| Formula | Space group | Theory | Volume [Å³ per atom] |
|---|---|---|---|
| Cs2Tm2US6 | C2/m | r2SCAN+rVV10 | 30.4 |